We ran r2SCAN+rVV10 on a C atom (in a molecule with no bond to the surface; bonded to 3 H and C; one of 2 alike) of intact adsorbed tricarbonyl(2,3-dimethylbutadiene)ruthenium on hydroxylated α-Al2O3(0001) (15.3 bridging OH/nm²) (coverage 0.73 × 10¹⁴ cm⁻²) and found that its d_min(C–H) is 1.09 angstrom, its longest C-H bond distance is 1.10 angstrom, its carbon–carbon bond length is 1.50 angstrom and its z − z(top heavy atom of the adsorbate-free surface) is 3.2 angstrom.
We ran r2SCAN+rVV10 on a C atom (in C4H10N; bonded to 2 H, N and C; one of 2 alike) of the adsorbed product of the step SiH2(NEt2)2 → SiH2(NEt2)* + NEt2* on bare monoclinic HfO2(-111) (coverage 0.76 per nm²) (remark: the product may have lower forms) and found that its d_min(C–H) is 1.09 angstrom, its longest C-H bond distance is 1.10 angstrom, its carbon–nitrogen bond length is 1.46 angstrom, its carbon–carbon bond length is 1.53 angstrom and its z − z(top heavy atom of the adsorbate-free surface) is 2.0 angstrom.
When a C atom (in CH3; bonded to 3 H, and to 3 W of the surface) of the adsorbed product of the step InMe3 → InMe2* + Me* on (110) surface of tungsten with a 2×1 superstructure of oxygen in threefold hollows at half-monolayer coverage (coverage 0.88 × 10¹⁴ cm⁻²) is calculated with r2SCAN+rVV10 (remark: the product may have lower forms), the d_min(C–H) is 1.10 angstrom, the longest C-H bond distance is 1.11 angstrom, the shortest adsorbate–surface C–W distance is 2.27 angstrom, the C-W bond length to surface (max) is 2.65 angstrom and the z − z(top heavy atom of the adsorbate-free surface) is 0.7 angstrom.
When a C atom (in C2H6Al; bonded to 3 H and Al; one of 2 alike) of the adsorbed product of the step AlMe3 → AlMe2* + Me* on bare TiN(100) (coverage 0.86 per nm²) is calculated with r2SCAN+rVV10 (remark: the program warned about the relaxation's electronic state; the product may have lower forms), the d_min(C–H) is 1.09 angstrom, the longest C-H bond distance is 1.10 angstrom, the carbon–aluminum bond length is 1.99 angstrom and the z − z(top heavy atom of the adsorbate-free surface) is 2.7 angstrom.